First-principles data

Crystal  Symmetry  Method  Mean density of states in a window of roughly ±0.4 eV centred on E_F [states/eV per atom]
NaAuGe  Imm2  r²SCAN  0.271